Compound & Space group & Case & Method & Remark & ¹⁷O A$_{iso}$ [MHz] & Anisotropic ¹⁷O hyperfine coupling constant b (A∥ = a + 2b) [MHz] \\
\hline
quartz (SiO$_{2}$) & P3$_{2}$21, no. 154 & C substitutional on O paired with an As substitutional on Si (C$_\text{O}$–As$_\text{Si}$), charge 0, spin 1/2, about C1 symmetry, nucleus: O with 2 Si at 1.60 to 1.61 Å, 2.87 Å from the atom with the most spin & r²SCAN on HSE06 geometries & in a test radical the isotropic part was over 25% off the all-electron value & -4.67 & -3.68 \\